Computed values

When MoO2Cl2 adsorbed on a full inhibitor layer of pyridine (bound by pyridine → pyridine*; 2.1 per nm²), less one molecule per cell, on amorphous SiO2 surface with an OH density of 4.1 nm⁻² (lateral cell area 1.45 nm², under 10 Pa of gas) is calculated with transition-state theory on ωB97M-V//r²SCAN+rVV10 (remark: not checked against measurements; one patch of a glass that a learned potential made; the slab has a lower form; with estimated vibrations), the log₁₀ of the equilibrium fractional surface coverage of the undissociated molecule at 400 °C, reactions excluded is -6.0.

When an O atom (neighbours Ga at 1.83 Å (which has 4 O), Zn at 1.98 Å (4 O), In at 2.18 Å (3 O); 3.72 Å from the defect) at an O vacancy (charge 0; the missing O was bonded to 3 In; nearest metals In at 1.9 Å, In at 2.0 Å, In at 3.0 Å, Zn at 3.3 Å and In at 3.6 Å) in amorphous InGaZnO4 with a low mass density of 4.75 g cm⁻³ is calculated with r²SCAN with half a core hole (remark: such values missed their lab check; a learned potential made the glass), the O K-edge XAS onset shift vs. the same atom in the defect-free structure is -0.36 eV and the E_centroid(with defect) − E_centroid(without defect) for the same atom's O K-edge absorption is -0.14 eV.